Simulation summary

At the r2SCAN level, Gd3Te4 [I-43d] shows a ρ of 7.81 g/cm3, a signed distance to the hull of all other phases (positive above) of 86 meV atom⁻¹, an E_coh of 4.58 eV/atom and a N(EF) of 1.03 per eV per atom.
At the r2SCAN level, Y2In(10-12) surface [P63/mmc, hexagonal] shows a surface formation energy of 1.12 J/m².
At the HSE06+D3 level, ZnNiC8O8N12H20Cl4 [P-1, triclinic] (without spin polarization) shows a calculated direct gap Eg^dir of 3.73 eV and a ρ of 2.02 g/cm3.
At the r2SCAN+U level, Ba3V4O13 [C2/c, monoclinic] shows a calculated band gap Eg of 3.41 eV.
According to the study of a defect (r2SCAN, against HSE06's band edges), Pt_Al in GaAlAsP [R3m, rhombohedral] has a defect formation energy E_f (EF at midgap, most favorable chemical potentials) of 2.83 eV.
At the r2SCAN level, Y2CuSi3 [Fmmm, orthorhombic] shows a shear modulus μ of 78 GPa and an E-modulus of 188 GPa.
According to PBEsol, Sc31CrAg32 [Im-3m] has a shear modulus μ of 32 GPa and an E-modulus of 85 GPa.
At the evGW0 from r2SCAN level, Ba4Nb6O19 [I23, cubic] shows a minimum direct band gap (evGW0) of 3.38 eV.